{"compound": "H2 on the pristine bixbyite Y2O3 (111) surface", "system": "coverage 0.52 × 10¹⁴ cm⁻², molecular state", "method": "r²SCAN+rVV10", "shortest bond from adsorbate H to surface Y [Å]": 2.60, "largest change in H-H bond length on adsorption [Å]": 0.013}